First-principles data

At the PBEsol on HSE06 geometries level, a pair made of vanadium at the Si position and Sc at the Si position in 4H-SiC (4H polytype, charge +1, spin 1/2, on the quasi-cubic site of Si and the quasi-cubic site of Si, about C1 symmetry, nucleus: Si with 4 C at 1.86 to 1.88 Å, 1.86 Å from the atom with the most spin) (remark: the isotropic part lacks core polarization) shows a ²⁹Si isotropic hf coupling (A_xx + A_yy + A_zz)/3 of 14.8 MHz and an anisotropic part b of the silicon-29 hyperfine interaction (where A∥ = a + 2b) of -1.06 MHz. According to r²SCAN on HSE06 geometries, a Ti interstitial defect (Ti_i) in Si (charge 0, spin 1, about C3v symmetry, nucleus: Si with 4 Si at 2.33 to 2.41 Å and 1 Ti at 2.47 Å, 2.47 Å from the atom with the most spin, mean of 3 alike) (remark: the ground state is unsure; rough, as it's sensitive to the k-mesh; the isotropic part lacks core polarization) has a ²⁹Si isotropic hf coupling (A_xx + A_yy + A_zz)/3 of 10.3 MHz and an anisotropic part b of the silicon-29 hyperfine interaction (where A∥ = a + 2b) of -1.50 MHz. According to PBEsol on HSE06 geometries, Al on Si's site next to interstitial Li in α-quartz SiO2 [P3221] (charge -1, spin 1/2, about C1 symmetry, nucleus: Si with 4 O at 1.65 to 1.73 Å, with the most spin) (remark: this charge is never the stable one; the isotropic part lacks core polarization) has a ²⁹Si isotropic hf coupling (A_xx + A_yy + A_zz)/3 of -379 MHz and an anisotropic part b of the silicon-29 hyperfine interaction (where A∥ = a + 2b) of -20.6 MHz. According to PBEsol on HSE06 geometries, a Hf–B defect pair (Hf_Si–B_Si) in β-Si3N4 [P63/m] (charge 0, spin 1/2, about Cs symmetry, nucleus: Si with 4 N at 1.73 to 1.76 Å, 3.2 Å from the atom with the most spin, mean of 2 alike) (remark: the isotropic part lacks core polarization) has a ²⁹Si isotropic hf coupling (A_xx + A_yy + A_zz)/3 of 5.11 MHz and an anisotropic part b of the silicon-29 hyperfine interaction (where A∥ = a + 2b) of -0.48 MHz. At the PBEsol on HSE06 geometries level, a vacancy–La defect pair (V_O–La_Hf) in hafnon (HfSiO4) (charge +2, spin 1/2, about C1 symmetry, nucleus: Si with 4 O at 1.60 to 1.65 Å, 1.65 Å from the atom with the most spin) (remark: the defect's images may have set the spin's place; the isotropic part lacks core polarization) shows a ²⁹Si isotropic hf coupling (A_xx + A_yy + A_zz)/3 of 19.7 MHz and an anisotropic part b of the silicon-29 hyperfine interaction (where A∥ = a + 2b) of -0.65 MHz.